First-principles data

Calculations on a Ga atom (bonded to 4 O; 3.74 Å from the defect) at an O vacancy holding two H (charge +2; as one H on metal and a hydroxyl; the missing O was bonded to 1 In, 1 Ga and 1 Zn; nearest metals Ga at 1.8 Å, In at 2.1 Å, Zn at 2.6 Å, Ga at 3.1 Å and Zn at 3.8 Å) in low-density amorphous InGaZnO4 (4.75 g/cm³) with r2SCAN (remark: such values missed their lab check; a learned potential made the glass) yield a quadrupole coupling C_Q of ⁷¹Ga of -22.2 MHz and a field-gradient asymmetry η of 0.87.